Computed values

* silicon, Tc interstitial (Tc_{i}), charge -1, spin 1, about Td symmetry, nucleus: Si with 4 Si at 2.31 to 2.36 Å, 4.77 Å from the atom with the most spin, mean of 4 alike: PBEsol on HSE06 geometries (remark: sensitive to the k-mesh) net spin on the atom (in its Voronoi cell) 0.015 electrons